- product adduct in the gas-phase ligand-exchange reaction of InH$_{2}$(CH$_{3}$) with AlH$_{3}$ to give InH$_{3}$ and AlH$_{2}$(CH$_{3}$), singlet: ωB97X-D3(BJ) Mayer bond order of the additional H–Al bond between the two reactants 0.54, Hirshfeld partial charge summed over the first reactant's atoms 0.02 e